First-principles data

r2SCAN with HSE06 band edges run on monoclinic CuBeGaSe3 (Cm, no. 8), substitutional vanadium impurity at the Cu site (remark: further charges may be stable) finished: emission width at 300 K (hole capture at charge 0) = 0.22 eV
r2SCAN with HSE06 band edges run on monoclinic ordered CuAlTe0.5S1.5 (C2, no. 5), F_S, direct coordinates 0.25 0.28 0.74, Wyckoff symbol 4c finished: emission width at 300 K (hole capture at charge -1) = 0.32 eV
r2SCAN with HSE06 band edges run on orthorhombic perovskite YGaO3, V_Ga (remark: further charges may be stable) finished: emission width at 300 K (electron capture at charge -2) = 0.64 eV
r2SCAN with HSE06 band edges run on monoclinic cobalt diphosphide (CoP2) (P21/c, no. 14), O_P, Wyckoff position 4e at (0.34, 0.63, 0.13) finished: emission width at 300 K (hole capture at charge 0) = 0.21 eV